Computed values

compound; symmetry; experiment; theory; result
CdI2-type hafnium ditelluride; -; -; r2SCAN+rVV10; total magnetic moment per atom 0.0 Bohr magnetons per atom
Cs2Ba2CeO5; C2; -; r2SCAN; atomic volume 22 Å^3/atom
SbBr3; R3; SbBr3 (orthorhombic): formation enthalpy = -259.4 kJ/mol (298 K); r2SCAN+D3; E_f -0.6 eV/atom
LiTaO2F2; I-4m2, #119; -; r2SCAN+rVV10; E_f -3.2 eV/atom
vanadyl hydroxide (VO(OH)2); C2/c, #15; -; r2SCAN+D4; E_f -1.9 eV/atom
SrSnGeSe3S; Cc, #9; -; G0W0 with spin-orbit coupling; calculated band gap 2.2 eV
LuMgIn2; I4/mmm, #139; -; r2SCAN; E_f -0.3 eV/atom
BaInAsO; Cmc2_1, #36; -; r2SCAN; E_f -1.6 eV/atom
PaSbO4; I4_1/amd, #141; -; r2SCAN; atomic volume 13 Å^3/atom
Th2CoIrSi2; Cm, #8; -; r2SCAN; atomic volume 20 Å^3/atom
Pb4AlSb3O13; R3m, #160; -; r2SCAN; electronic contribution to the dielectric constant from r2SCAN 5.11
CuGe2P3; Imm2, #44; -; HSE06+D3; E_f -0.1 eV/atom
BaSeS; C2, #5; -; r2SCAN+rVV10; atomic volume 31 Å^3/atom
Sr3TlN; Pm-3m, #221; -; r2SCAN; "hyperbolic bandwidth 0.00 eV; C* 2; CIE L* 58; a* (redness/greenness) 1; yellowness (b*) 2; minimum principal-axis plasma energy ħω_p,min 1.15 eV"
ordered Sr0.5Ca0.5TiO3; Cmcm, #63; -; r2SCAN; total magnetic moment per atom 0.0 Bohr magnetons per atom
hexagonal GeSb2Te4; R-3m; -; r2SCAN+D4; "minimum energy spacing between the highest and second-highest valence bands near the band edge 0.59 eV; mh* along the lightest direction 0.09 m_0; hole effective mass in the heaviest direction 0.69 m_0; energy separation between the highest and second-highest valence bands at the VBM k-point 1.17 eV; electron Fermi surface complexity factor 15.1"